First-principles data

We ran HSE06 hybrid DFT on the (100) surface of HfTiC2 [Pmmn] (9.5 Å film) (remark: doubtful: it includes the strain energy of another functional's geometry) and found that its surface energy per unit area is 3.8 J m-2.

When a (10-11) slab of AgPt4 [R-3m, no. 166] (9.5 Å film) is calculated with r2SCAN meta-GGA, the density of electronic states g(E) within roughly 0.2 eV on either side of the Fermi level is 1.263 states/eV per atom.

We ran PET-OMat-S (machine-learned potential) on Pb substituting for Zn in ZnO2 [Pa-3] (1 in 16) and found that its substitution energy E_sub is 1.7 eV.

We ran HSE06 hybrid DFT on a neutral La vacancy defect (next to 3 Ag and 10 Mg) in AgPtLa2Mg4 [Amm2, no. 38] (32-atom cell) and found that its density of electronic states g(E) within roughly 0.4 eV on either side of the Fermi level is 0.485 states/eV per atom.